Calculated properties

tetragonal Ti3NbPd2 (P4/mmm) by DFT-LDA -> density of states within about 0.2 eV of the Fermi energy 1.249 states/eV per atom
rhombohedral In4NPAs2 (R3m) by GFN1-xTB (tight binding) (remark: without LO-TO splitting) -> highest phonon wavenumber at q = 0 (without LO–TO splitting) 440 cm⁻¹
tetragonal Nb10MnRe (I4/mmm) by DFT (PBEsol) -> vL (polycrystal) 5.391 km/s, speed of sound (shear waves, polycrystal) 2.474 km/s, Debye temperature from elastic constants 325.1 K
monoclinic Al4Ga4P3As4Sb (Pm) by DFT-LDA -> CBM effective mass 0.14 m0
tetragonal IrPtAl2 (P4/mmm) by optB88-vdW -> density of states within about 0.2 eV of the Fermi energy 0.224 states/eV per atom, Fermi velocity averaged over the Fermi surface 9.508 10⁵ m/s, G_Hill 88.12 GPa, E_VRH 231.6 GPa, elastic stiffness constant C11 308.7 GPa, elastic stiffness constant C12 160.2 GPa
ZrNbCO (P4/mmm) by HSE06 hybrid DFT (remark: doubtful: it includes the strain energy of another functional's geometry) -> formation energy -1.48 eV/atom
rhombohedral YSbO3 (R3m), 1.5 GPa by DFT (PBEsol) -> average volume per atom 17.0 Å3/atom
Na4BaBi2 (R-3m) by SG4 -> lowest zone-center optical phonon frequency (negative if imaginary) 43.61 cm⁻¹